| compound | space group | system | method | remark | result |
|---|---|---|---|---|---|
| aqueous [VF6]⁻ | - | octahedral, singlet | ωB97M-V/SMD//B3LYP-D4 with no outer waters | - | q_IAO(V) 1.79 e; mean IAO charge of the coordinated fluorine atoms -0.47 e |
| Lu1 Pb3 | #221 | r2SCAN structure | r²SCAN + spin-orbit coupling | - | ballistic conductance per unit area across the (001) plane 0.535 ×10¹⁵ S/m²; ballistic conductance per unit area across the (110) plane 0.531 ×10¹⁵ S/m²; ballistic conductance per unit area across the (111) plane 0.522 ×10¹⁵ S/m² |
| SiClI(ads) → SiI(ads) + Cl(ads) on Si-terminated tetragonal WSi₂(112) | - | - | optB88-vdW//rev-vdW-DF2 | the same calculation in rev-vdW-DF2 missed its lab check | activation barrier relative to the adsorbed reactant 0.32 eV |
| ferroelectric o-phase (Pca21) Hf₀.₅Zr₀.₅O₂ (001) layer between two grounded Ti-terminated TiN (111) contacts | - | 8 cation planes thick, ordered alloy, rock-salt TiN strained to fit the film, abrupt single-domain model, polarization counted from cubic fluorite, with 1/2 O removed for each outermost cation at its top interface, polarized away from the top interface, planes counted from the interface that the polarization points away from | r²SCAN+rVV10 | not checked against measurements; the film became distorted at an interface | average atoms-in-molecules (AIM) charge per cation in cation layer 1 1.90 e; average atoms-in-molecules (AIM) charge per cation in cation layer 2 2.66 e; average atoms-in-molecules (AIM) charge per cation in cation layer 3 2.67 e; average atoms-in-molecules (AIM) charge per cation in cation layer 4 2.67 e; average atoms-in-molecules (AIM) charge per cation in cation layer 5 2.67 e; average atoms-in-molecules (AIM) charge per cation in cation layer 6 2.64 e |
| gas-phase DI process e⁻ + Co(CO)(NO)(PH₃) → 2e⁻ + Co(CO)(NO)⁺ + PH₃ | - | - | B2GP-PLYP-D3(BJ)//ωB97X-D3(BJ) | not checked against measurements | thermochemical threshold at 0 K 8.45 eV |
| the gas-phase dissociative ionization e⁻ + WO2F → WOF⁺ + O + 2 e⁻ | - | - | B2GP-PLYP-D3(BJ)//ωB97X-D3(BJ) | not checked against measurements | thermochemical threshold at 0 K 16.00 eV |
| elementary step SiHCl₃* + * → SiHCl₂* + Cl* on Rh(211) | - | - | rev-vdW-DF2 | not checked against measurements | ΔE of reaction with adsorbates at infinite separation -1.92 eV |
| HfO₂ (polar orthorhombic, No. 29) doped with Y and Ta on 6.25% and 6.25% of the cation sites respectively | - | stress-free, one quasi-random Hf28Y2Ta2O64 cell | HSE06 | not checked against measurements | a lattice parameter 5.252 Å; b-axis lattice parameter 5.045 Å; c 5.072 Å |
| polar orthorhombic (Pca21) ZrO2 with Mn on 6.25% of the cation sites and compensating vacancies on 3.12% of the O sites | - | stress-free, one quasi-random Zr30Mn2O62 cell, single domain, axis 1 the long one and 3 along the polarization as counted from fluorite | HSE06 | not checked against measurements | piezoelectric tensor component d33 -0.7 pm/V; piezoelectric tensor component d31 -3.7 pm/V; piezoelectric tensor component d32 -2.9 pm/V; piezoelectric tensor component d15 -3.8 pm/V; piezoelectric tensor component d24 6.9 pm/V; effective d33,f of a film clamped by its substrate, along c -2.67 pm/V |
| 180° ferroelectric domain wall lying in the (10-10) plane of wurtzite AlN | - | the zigzag inversion boundary IDB*, at -3% biaxial strain across the polar axis | r2SCAN | not checked against measurements | wall energy 277.5 mJ/m²; Ea for one-step motion of the whole domain wall, per unit area 731.6 mJ/m²; polarization difference across the domain wall 298.6 μC/cm² |
| interstitial H2O (molecular or as 2 OH) in a-In-Ga-Zn-O with In:Ga:Zn = 4:2:3 | - | at a site beside a void where it rests at charge 0 as two hydroxyls, with O bonded to In at 2.21 Å, In at 2.24 Å, Zn at 2.44 Å, and O bonded to In at 2.17 Å, In at 2.21 Å | r2SCAN | a learned potential made the glass; not checked against measurements, and a related check on crystals missed; one site in one model | energy change on splitting the molecule into two hydroxyl groups -0.45 eV |
| aqueous half-reaction [TiO(H2O)5]²⁺ + H⁺ + e⁻ ⇌ [Ti(OH)(H2O)5]²⁺ | - | - | ωB97M-V/C-PCM//B3LYP-D4 with no outer waters | the same calculation in ωB97M-V/SMD missed its lab check | E° vs SHE 0.47 V |
| (101) face of alpha-cristobalite SiO₂ carrying 4.9 hydroxyls per square nanometre as single silanols | - | F atom (in C2F4; bonded to C; one of 4 alike) of reacted C2F4 (turned into C2HF4O (with OH from the slab, on Si)), coverage 0.61 per nm² | HSE06 ΔSCF on r²SCAN+rVV10 geometries | not checked against measurements; other products may be lower | F 1s CLS vs. C-bonded F in gas-phase C₂F₄ -2.21 eV |
| amorphous InGaZnO₄ quenched at 270 K/ps | - | Ga atom (neighbours O at 1.81, 1.84 and 1.94 Å; H at 1.54 Å; nearest metal In at 2.94 Å; 1.54 Å from the defect) at an O vacancy holding one H (charge -1; as H on metal; the missing O was bonded to 2 In and 1 Ga; nearest metals In at 1.8 Å, Ga at 2.1 Å, In at 2.4 Å, In at 3.5 Å and Ga at 3.5 Å) | r2SCAN | not checked against measurements; a learned potential made the glass; it may ionize in a larger cell; metals trap two of the electrons, and in HSE06 such forms are almost never as stable as charge +1; without the cell's charged background, about 0.2 eV higher per unit of positive charge; with the core hole its sign may differ | initial-state gallium 1s core-electron binding energy minus its mean value in the film without defects -0.22 eV; defect-induced initial-state shift in the Ga 1s binding energy of the same atom -0.09 eV |
| vacancy-compensated Mg-doped Pca2₁ Hf₀.₅Zr₀.₅O₂, Mg on 3.12% of cation sites and vacancies on 1.56% of O sites | - | (111) film at -2% biaxial strain, one quasi-random Zr16Hf15MgO63 cell, single domain, axis 1 the long one and 3 along the polarization as counted from fluorite | r2SCAN | not checked against measurements | e33 -1.58 C/m2; e31 -1.26 C/m2; e32 -1.65 C/m2; e15 -0.20 C/m2; e24 0.72 C/m2 |
| nickel monoaluminide | #221 | freestanding (111) thin film (t = 1.07 nm), 13 atomic layers, both faces Al-terminated, with 7.1 Cl atoms/nm² adsorbed in an ordered layer on the top face | r2SCAN | - | separation of atomic planes 1 and 2 from the top after relaxation 1.075 Å; separation of atomic planes 2 and 3 from the top after relaxation 0.489 Å; separation of atomic planes 3 and 4 from the top after relaxation 0.945 Å |